Computed values

- V_As+2H defect near the interface of Al2O3 on GaAs(001) with an As-terminated surface, 0.7 Å into the GaAs from interface 1, the upper As-terminated (001) face of GaAs against Al2O3: DFT-HSE06 (remark: one site in one model; a metastable level; this method missed its lab check) transition level above valence band of GaAs (+1/0) 0.93 eV